Computed values

Formula, Case, Functional, Remark, Result
an O vacancy with added N near the interface of amorphous Al2O3 on amorphous InGa3Zn2O8, 0.7 Å into the amorphous Al2O3 from interface 1, HSE, one site in one model; includes a wider rearrangement of the stack; an unsure charge correction; this method missed its lab check, "ε(+4/+1) − E_VBM, a-InGa3Zn2O8 1.46 eV"
interstitial O atom in the vicinity of the a-HfO2/a-InGa3Zn2O8 interface, "in a-InGa3Zn2O8, 1.1 Å from interface 1, nearest neighbours 1 Hf + 1 O (q = +2) and 1 Ga + 1 Hf + 1 In (q = -2)", HISS, one site in one model; a metastable level in HSE06; the glass itself may hold the carrier; includes a wider rearrangement of the stack; not converged with the cell's size; the same calculation in HSE06 missed its lab check, "ε(0/-1) − E_VBM, a-InGa3Zn2O8 2.85 eV"